Calculated properties

vdW-DF3-opt1 predicts that SrPbZr3O8 in Cm has a mixing enthalpy with respect to C2/m Sr₂Zr₃O₈ and C2/m Pb₂Zr₃O₈ of -0.836 meV/atom.